First-principles data

K2AuInCl6 in Fm-3m, cubic by r2SCAN → volume 27.9 Å³/atom